Calculated properties

According to r²SCAN, alpha-PbO2-type GeO2 (Pbcn) (face: (1 1 1), rich: Ge) has a (111) surface energy γ for the lowest-energy termination at the germanium-rich limit of 0.90 J/m².